Computed values

r2SCAN predicts that ZrRuGe in #46 has a 4d-projected local density of states at the Fermi level per eV per zirconium atom of 0.32, a 4d-projected local density of states at the Fermi level per eV per ruthenium atom of 0.52, a 4s-projected local density of states at the Fermi level per eV per germanium atom of 0.010 and a 4p-projected local density of states at the Fermi level per eV per germanium atom of 0.12.

r2SCAN gives rhombohedral Ba2Pt6ZnB in R-3m a 5d-projected local density of states at the Fermi level per eV per barium atom of 0.22, a 5d-projected local density of states at the Fermi level per eV per platinum atom of 0.28, a 3d-projected local density of states at the Fermi level per eV per zinc atom of 0.024 and a 2p-projected local density of states at the Fermi level per eV per boron atom of 0.50.

r²SCAN+U predicts that Tl2SrV3F12 in C2/m has a 6s-projected local density of states at the Fermi level per eV per thallium atom of 0.00, a 6p-projected local density of states at the Fermi level per eV per thallium atom of 0.012, a 4d-projected local density of states at the Fermi level per eV per strontium atom of 0.008, a 3d-projected local density of states at the Fermi level per eV per vanadium atom of 1.10 and a 2p-projected local density of states at the Fermi level per eV per fluorine atom of 0.032.

r2SCAN gives SrPd3As2 in C2/m a 4d-projected local density of states at the Fermi level per eV per strontium atom of 0.31, a 4d-projected local density of states at the Fermi level per eV per palladium atom of 0.40, a 4s-projected local density of states at the Fermi level per eV per arsenic atom of 0.035 and a 4p-projected local density of states at the Fermi level per eV per arsenic atom of 0.52.

r2SCAN predicts that La2RhAu3Ge4 in P-4m2 has a 5d-projected local density of states at the Fermi level per eV per lanthanum atom of 0.72, a 4f-projected local density of states at the Fermi level per eV per lanthanum atom of 0.11, a 4d-projected local density of states at the Fermi level per eV per rhodium atom of 1.05, a 5d-projected local density of states at the Fermi level per eV per gold atom of 0.13, a 4s-projected local density of states at the Fermi level per eV per germanium atom of 0.065 and a 4p-projected local density of states at the Fermi level per eV per germanium atom of 0.40.

r2SCAN gives LaNiC in #131 a 5d-projected local density of states at the Fermi level per eV per lanthanum atom of 0.28, a 4f-projected local density of states at the Fermi level per eV per lanthanum atom of 0.051, a 3d-projected local density of states at the Fermi level per eV per nickel atom of 0.44 and a 2p-projected local density of states at the Fermi level per eV per carbon atom of 0.28.

r2SCAN predicts that Ca<sub>2</sub>CuAl<sub>7</sub> in #115 has a 3d-projected local density of states at the Fermi level per eV per calcium atom of 0.27, a 3d-projected local density of states at the Fermi level per eV per copper atom of 0.074 and a 3p-projected local density of states at the Fermi level per eV per aluminum atom of 0.19.

r2SCAN gives LaAu<sub>2</sub>GaAl<sub>4</sub> in #129 a 5d-projected local density of states at the Fermi level per eV per lanthanum atom of 0.53, a 4f-projected local density of states at the Fermi level per eV per lanthanum atom of 0.079, a 5d-projected local density of states at the Fermi level per eV per gold atom of 0.050, a 4s-projected local density of states at the Fermi level per eV per gallium atom of 0.016, a 4p-projected local density of states at the Fermi level per eV per gallium atom of 0.21 and a 3p-projected local density of states at the Fermi level per eV per aluminum atom of 0.17.